First-principles data

1. shorted capacitor of wurtzite Al0.67Sc0.33N (0001) on Ti-ended TiN(111) and under W(110), 8 cation planes thick, ordered alloy with zigzag chains of the rarer cation, rock-salt TiN and bcc W strained to fit the film, abrupt single-domain model, polarized toward the top interface, at the interface that the polarization points toward: r2SCAN+rVV10 (remark: not checked against measurements; the bottom electrode is strained by up to 5.6%) number of contacts from film N to electrode W, normalized by interface area 1.2 per nm², minimum N(film)–W(electrode) interatomic distance d_min 2.73 Å, average N(film)–W(electrode) bond length 2.73 Å, number of contacts from film Al to electrode W, normalized by interface area 19.3 per nm², minimum Al(film)–W(electrode) interatomic distance d_min 2.75 Å, average Al(film)–W(electrode) bond length 3.03 Å